Computed values

HfO2 (amorphous) contacted on both sides by TaN(001), model's 3 N atoms bonded to four Ta and one Hf in the electrode in a stack by PBEsol on r2SCAN geometries (remark: atoms' shifts narrowly missed their lab check; one small model of the interface) → mean ΔEB(N 1s) (initial state, relative to the electrode-interior mean) -0.76 eV, lowest nitrogen 1s core-level binding-energy shift (initial state) from the average over the interior of the electrode -0.86 eV, maximum initial-state N 1s core-level shift relative to the mean line inside the electrode -0.66 eV
reaction Ru(C2H5)Cp(CO)2* → Ru(CH3CH)Cp(CO)2* + H* on Ru(10-15) by optB88-vdW//rev-vdW-DF2 (remark: this method puts whole depositions too far uphill) → reaction energy with each species adsorbed separately -0.47 eV